Computed values

compound, symmetry, case, method, surface energy [J/m2]
Mg₃CdTe₄, P4̄3m, (1 1 0)-oriented surface, r²SCAN+rVV10, 0.5
In₃AsTe₃, Cm, (0 0 1)-oriented surface, r²SCAN, 0.4